With r2SCAN ΔSCF on r2SCAN+rVV10 geometries, we obtain for a surface Ta atom (bonded to 5 N, and to As of the adsorbate; 0.6 Å below the adsorbate-free surface's top heavy atom) beside intact adsorbed AsH3 on adsorbate-free cubic-phase TaN(100) with structural distortion (coverage 0.65 per nm²) (remark: its lab check passed, but had no case like this; the thin slab distorts; the surface is metastable, as it has a lower form; the slab is probably too thin, so it may be 0.4 eV off; at best metastable, as a reacted form is lower) an EB(Ta 4f7/2) − EB(substrate Ta 4f7/2) of -0.22 eV, a Ta 4f7/2 CLS in the initial-state approximation, relative to the substrate peak of -0.31 eV and a final-state (screening) contribution to the Ta 4f7/2 binding energy shift from the substrate line of 0.09 eV.